β-Si3N4(0001) with NH2 and NH coverages of 6.0 and 6.0 nm⁻², band of the antisymmetric N-H stretch of hydrogen-bonded NH2 bonded to Si (one mode per cell) at the reacting site after the step N-H* + Hf(NEtMe)4 → N-Hf(NEtMe)3* + HNEtMe, 1.5 nm² cell | rev-vdW-DF2 (remark: not checked against measurements; the product may have lower forms) | IR band intensity per simulation cell (electric field along the surface normal): 16 km/mol